First-principles data

We ran PW91 on a (11-20)-oriented GaInPSb surface (R3m) (6.3 Å thick layer) and found that its electron affinity is 4.66 eV.
We ran DFT (r2SCAN) on the (100) surface of TiNiGe2 (Pmn21) (7.7 Å film) and found that its work function is 4.42 eV.
When a (111)-oriented Ag3Hg surface (Pm-3m) (4.7 Å thick layer) is calculated with SevenNet-0 (machine-learned potential), the surface energy is 0.52 J/m2.
When Remeika phase Sn13Co4La3 is calculated with DFT-PBEsol (remark: doubtful), the density of states within about 0.4 eV of the Fermi level is 0.409 states/eV per atom.
When a sheet of MoO2Br2 (Cc) (number of layers: 2) is calculated with HSE06@PBE (remark: doubtful: the step to a band edge, which was taken from another method's bands, may not hold here), the calculated band gap is 2.28 eV.
In experiments on TiHfO4 (Pbcn), the density is 7.21 g/cm³. When TiHfO4 (C2/m) is calculated with DFT-PBE, the lattice constant a is 12.72 Å, the lattice constant b is 3.887 Å, the lattice constant c is 6.804 Å, the density is 5.990 g/cm³, the mean distance to the nearest neighbour is 1.914 Å and the β of the conventional cell is 106.9 °.
In the lab, AlN (wurtzite, P63mc) shows an electron affinity of 1.9 eV (298 K). When a (10-10)-oriented AlN surface (8.1 Å thick layer) is calculated with PBEsol+D3(BJ), the electron affinity is 3.10 eV.
We ran DFT-PBEsol on a (100) film of CoFe4 (approximately 11 Å thick, {211} in cubic notation, with ruthenium replacing the outermost iron) and found that its net magnetic moment is 1.93 μB/atom.
We ran PET-OMAD-S (machine-learned potential) on AgCu3Li4S4 (I-42m) and found that its bulk modulus is 70 GPa.
When a (001)-oriented fcc Co surface (14.0 Å thick layer) is calculated with DFT-PBEsol, the density of states within about 0.2 eV of the Fermi level is 1.159 states/eV per atom, the spin polarisation near the Fermi level is -74.24 % and the largest spin moment on one atom is 1.799 μB.
We ran DFT-PBEsol on a (11-20)-oriented CaSrO2 surface (P-6m2) (8.5 Å thick layer) and found that its electron affinity is 1.32 eV.
When substitutional Zn on the Ga site (ZnGa) (site 1 of 2) in AlGa2In2P5 (Cm) (on 1 of 6 sublattice sites) is calculated with DFT (r2SCAN), the calculated widest gap near the Fermi level is 1.226 eV and the calculated gap between filled and empty levels is 0.000 eV.
When the (100) surface of HfSi4C5 (I-4) (3.5 Å film) is calculated with DFT (LDA), the work function is 4.59 eV.
We ran PBE+D3 on CdZn3TeSe2S (Cm) (remark: doubtful: it includes the strain energy of another functional's geometry) and found that its formation energy is -0.62 eV/atom.
We ran DFT (LDA) on Mg2SiGeO6 (R3) and found that its mean electronic relative permittivity is 3.353, its long-wavelength refractive index (mean over directions) is 1.831 and its birefringence (extraordinary less ordinary index) is -0.075.
When a (100)-oriented TaTe4 surface (P4/mcc) (19.9 Å thick layer) is calculated with PET-MAD-S 1.6 (machine-learned potential), the surface energy is 0.05 J/m2.